First-principles data

We ran r2SCAN on CdHgZn4Se2Te4 [C222] (2 + 2 superlattice) and found that its mean distance from Hg to its 4 nearest neighbours is 2.844 Å.
We ran r2SCAN on HgZnCd₂S₄ [#7] (2/2 superlattice) and found that its mean distance from Hg to its 4 nearest neighbours is 2.583 Å and its mean distance from Zn to its 4 nearest neighbours is 2.361 Å.